Computed values

compound & space group & method & result & experiment \\
\hline
hexagonal Na$_2$SnTaN$_3$ & P6$_3$mc & r²SCAN & ρ 6.58 g/cc; energy above the convex hull of competing phases 36 meV atom⁻¹; cohesive energy (E$_{coh}$) 4.64 eV/atom & - \\
rhombohedral lutetium oxide & R$\bar{3}$c & r2SCANh & theoretical minimum direct band gap 5.59 eV; ρ 9.74 g/cc & Lu2O3 (Ia-3): band gap = 5.5 eV; Lu2O3 (bixbyite, Ia-3): density = 9.426 g/cm³ \\
TlRhSnBr6 & R3 & vdW-DF-cx & ρ 5.87 g/cc; energy above the convex hull of competing phases 18 meV atom⁻¹ & - \\
antiperovskite Ca$_3$BiN & Pm$\bar{3}$m & r²SCAN & magnetization M 0.00 μ_B/atom & - \\